Computed values

Task: estimate the r2SCAN meta-GGA result for ZrSe [P-62m].
Answer: single-crystal elastic constant C33 191.1 GPa, single-crystal elastic constant C44 62.82 GPa, Poisson's ratio (Hill) 0.320, longitudinal wave velocity of the polycrystalline aggregate 5.073 km s⁻¹, polycrystalline shear wave velocity 2.608 km s⁻¹ and ΘD (elastic) 307.1 K

Task: estimate the HISS result for LiAgAl2Se4 [I-4] (in the LiAgGa2Se4 lattice).
Answer: single-crystal elastic constant C33 63.96 GPa, single-crystal elastic constant C44 29.53 GPa, Poisson's ratio (Hill) 0.311, longitudinal wave velocity of the polycrystalline aggregate 4.257 km s⁻¹, polycrystalline shear wave velocity 2.228 km s⁻¹ and ΘD (elastic) 257.7 K